{"compound": "PbMg3Zn2Se6", "space_group": "Cm", "method": "WC", "conduction-band effective mass [mₑ]": 1.46}
{"compound": "ordered BaSi0.5Ge0.5", "space_group": "Amm2", "method": "DFT-PBEsol", "electronic DOS in a window of about ±0.2 eV centered on the Fermi energy [states/eV per atom]": 0.339, "Voigt–Reuss–Hill shear modulus [GPa]": 18.69, "Young's modulus (Voigt–Reuss–Hill average) [GPa]": 47.52, "direction-averaged Drude plasma frequency [eV]": 1.952, "ρ_0λ averaged over transport directions [10⁻¹⁶ Ω m²]": 52.96, "VRH Poisson's ratio": 0.272}
{"compound": "NaLaGeO4", "space_group": "P4/nmm", "method": "DFT-PBEsol", "compression modulus [GPa]": 127}
{"compound": "ordered NaMg0.5Hg0.5F3", "space_group": "R3", "system": "+1% uniaxial strain along [1-100]", "method": "HSEsol", "calculated min. direct gap [eV]": 4.971}
{"compound": "cesium thallium oxide CsTlO2", "space_group": "R-3m", "method": "TM", "mean atomic volume [Å^3/atom]": 18.3}
{"compound": "intermetallic CrRh4CuGa2", "space_group": "P4/mmm", "method": "r2SCAN+rVV10", "magnetic moment [μB/atom]": 0.00}
{"compound": "ZrSSe", "space_group": "P63mc", "method": "r2SCAN+D3(BJ)", "mean atomic volume [Å^3/atom]": 24.4}
{"compound": "ordered WS1.25Se0.75", "space_group": "P3m1", "method": "CHGNet 0.3.0+D3(BJ) (machine-learned potential)", "mean atomic volume [Å^3/atom]": 18.5}
{"compound": "NiCuAl2", "space_group": "R3m", "method": "OFR2", "electronic DOS in a window of about ±0.2 eV centered on the Fermi energy [states/eV per atom]": 0.351}
{"compound": "intermetallic SrMgMnPt2", "space_group": "I-4m2", "method": "DFT-HSE06", "remark": "not the ground state; without LO-TO splitting", "highest optical phonon frequency at Γ [cm⁻¹]": 266}
{"compound": "monoclinic cobalt diarsenide", "system": "+1% uniaxial strain along [010], other dimensions held", "method": "PET-OMat-S (machine-learned potential)", "elastic strain energy [meV/atom]": 1.399, "uniaxial tensile stress (negative in compression) [GPa]": 2.859}
{"compound": "AlZrSiN", "space_group": "P63mc", "method": "DFT-PBEsol", "mean atomic volume [Å^3/atom]": 13.4}